Relaxed structures from a DFT study of ZrS2 (P-3m1); 1T polytype, in tension along [0001]

They can include metastable forms, forms that only their symmetry keeps from distorting, and reference structures, such as a clean host or a free molecule. Many lattices were held, and may come from another functional.

The crystal (ZrS2), relaxed in r2SCAN+rVV10 with its tensile strain held at 1% and its other strains free:
{"group": "P-3m1", "cell": {"a": 3.674, "c": 5.916}, "sites": [["S", "2d", "1/3", "2/3", 0.2441], ["Zr", "1a", 0, 0, 0]]}

The crystal (ZrS2), relaxed in r2SCAN+rVV10 with its tensile strain held at 2.5% and its other strains free:
{"group": "P-3m1", "cell": {"a": 3.672, "c": 6.004}, "sites": [["S", "2d", "1/3", "2/3", 0.241], ["Zr", "1a", 0, 0, 0]]}

The crystal (ZrS2), relaxed in r2SCAN+rVV10 with its tensile strain held at 5% and its other strains free:
{"group": "P-3m1", "cell": {"a": 3.67, "c": 6.15}, "sites": [["S", "2d", "1/3", "2/3", 0.2357], ["Zr", "1a", 0, 0, 0]]}

The crystal (ZrS2), relaxed in r2SCAN+rVV10 with its tensile strain held at 7.5% and its other strains free:
{"group": "P-3m1", "cell": {"a": 3.67, "c": 6.297}, "sites": [["S", "2d", "1/3", "2/3", 0.2305], ["Zr", "1a", 0, 0, 0]]}

The crystal (ZrS2), relaxed in r2SCAN+rVV10 with its tensile strain held at 12.5% and its other strains free:
{"group": "P-3m1", "cell": {"a": 3.67, "c": 6.59}, "sites": [["S", "2d", "1/3", "2/3", 0.2202], ["Zr", "1a", 0, 0, 0]]}

The crystal (ZrS2), relaxed in r2SCAN+rVV10 with its tensile strain held at 15% and its other strains free:
{"group": "P-3m1", "cell": {"a": 3.671, "c": 6.736}, "sites": [["S", "2d", "1/3", "2/3", 0.2153], ["Zr", "1a", 0, 0, 0]]}

The crystal (ZrS2), relaxed in r2SCAN+rVV10 with its tensile strain held at 8.75% and its other strains free:
{"group": "P-3m1", "cell": {"a": 3.669, "c": 6.37}, "sites": [["S", "2d", "1/3", "2/3", 0.2278], ["Zr", "1a", 0, 0, 0]]}

The crystal (ZrS2), relaxed in r2SCAN+rVV10 with its tensile strain held at 10% and its other strains free:
{"group": "P-3m1", "cell": {"a": 3.67, "c": 6.443}, "sites": [["S", "2d", "1/3", "2/3", 0.2253], ["Zr", "1a", 0, 0, 0]]}

The crystal (ZrS2), relaxed in rev-vdW-DF2 with its tensile strain held at 1% and its other strains free:
{"group": "P-3m1", "cell": {"a": 3.654, "c": 5.879}, "sites": [["S", "2d", "1/3", "2/3", 0.2487], ["Zr", "1a", 0, 0, 0]]}

The crystal (ZrS2), relaxed in rev-vdW-DF2 with its tensile strain held at 2.5% and its other strains free:
{"group": "P-3m1", "cell": {"a": 3.652, "c": 5.967}, "sites": [["S", "2d", "1/3", "2/3", 0.2455], ["Zr", "1a", 0, 0, 0]]}

The crystal (ZrS2), relaxed in rev-vdW-DF2 with its tensile strain held at 5% and its other strains free:
{"group": "P-3m1", "cell": {"a": 3.651, "c": 6.112}, "sites": [["S", "2d", "1/3", "2/3", 0.2401], ["Zr", "1a", 0, 0, 0]]}

The crystal (ZrS2), relaxed in rev-vdW-DF2 with its tensile strain held at 7.5% and its other strains free:
{"group": "P-3m1", "cell": {"a": 3.65, "c": 6.258}, "sites": [["S", "2d", "1/3", "2/3", 0.2347], ["Zr", "1a", 0, 0, 0]]}

The crystal (ZrS2), relaxed in rev-vdW-DF2 with its tensile strain held at 10% and its other strains free:
{"group": "P-3m1", "cell": {"a": 3.65, "c": 6.403}, "sites": [["S", "2d", "1/3", "2/3", 0.2294], ["Zr", "1a", 0, 0, 0]]}

The crystal (ZrS2), relaxed in rev-vdW-DF2 with its tensile strain held at 12.5% and its other strains free:
{"group": "P-3m1", "cell": {"a": 3.651, "c": 6.549}, "sites": [["S", "2d", "1/3", "2/3", 0.2242], ["Zr", "1a", 0, 0, 0]]}

The crystal (ZrS2), relaxed in rev-vdW-DF2 with its tensile strain held at 15% and its other strains free:
{"group": "P-3m1", "cell": {"a": 3.651, "c": 6.694}, "sites": [["S", "2d", "1/3", "2/3", 0.2193], ["Zr", "1a", 0, 0, 0]]}

The crystal (ZrS2), relaxed in rev-vdW-DF2 with its tensile strain held at 8.75% and its other strains free:
{"group": "P-3m1", "cell": {"a": 3.65, "c": 6.331}, "sites": [["S", "2d", "1/3", "2/3", 0.2321], ["Zr", "1a", 0, 0, 0]]}

The crystal (ZrS2), relaxed in rev-vdW-DF2 with its tensile strain held at 11.11% and its other strains free:
{"group": "P-3m1", "cell": {"a": 3.65, "c": 6.468}, "sites": [["S", "2d", "1/3", "2/3", 0.2271], ["Zr", "1a", 0, 0, 0]]}

The crystal (ZrS2), relaxed in optB88-vdW with its tensile strain held at 1% and its other strains free:
{"group": "P-3m1", "cell": {"a": 3.675, "c": 5.921}, "sites": [["S", "2d", "1/3", "2/3", 0.2464], ["Zr", "1a", 0, 0, 0]]}

The crystal (ZrS2), relaxed in optB88-vdW with its tensile strain held at 2.5% and its other strains free:
{"group": "P-3m1", "cell": {"a": 3.673, "c": 6.009}, "sites": [["S", "2d", "1/3", "2/3", 0.2433], ["Zr", "1a", 0, 0, 0]]}

The crystal (ZrS2), relaxed in optB88-vdW with its tensile strain held at 5% and its other strains free:
{"group": "P-3m1", "cell": {"a": 3.671, "c": 6.156}, "sites": [["S", "2d", "1/3", "2/3", 0.2381], ["Zr", "1a", 0, 0, 0]]}

The crystal (ZrS2), relaxed in optB88-vdW with its tensile strain held at 7.5% and its other strains free:
{"group": "P-3m1", "cell": {"a": 3.67, "c": 6.302}, "sites": [["S", "2d", "1/3", "2/3", 0.2327], ["Zr", "1a", 0, 0, 0]]}

The crystal (ZrS2), relaxed in optB88-vdW with its tensile strain held at 10% and its other strains free:
{"group": "P-3m1", "cell": {"a": 3.67, "c": 6.449}, "sites": [["S", "2d", "1/3", "2/3", 0.2276], ["Zr", "1a", 0, 0, 0]]}

The crystal (ZrS2), relaxed in optB88-vdW with its tensile strain held at 15% and its other strains free:
{"group": "P-3m1", "cell": {"a": 3.67, "c": 6.742}, "sites": [["S", "2d", "1/3", "2/3", 0.2176], ["Zr", "1a", 0, 0, 0]]}

The crystal (ZrS2), relaxed in optB88-vdW with its tensile strain held at 17.5% and its other strains free:
{"group": "P-3m1", "cell": {"a": 3.671, "c": 6.889}, "sites": [["S", "2d", "1/3", "2/3", 0.2129], ["Zr", "1a", 0, 0, 0]]}

The crystal (ZrS2), relaxed in optB88-vdW with its tensile strain held at 12.5% and its other strains free:
{"group": "P-3m1", "cell": {"a": 3.669, "c": 6.596}, "sites": [["S", "2d", "1/3", "2/3", 0.2226], ["Zr", "1a", 0, 0, 0]]}
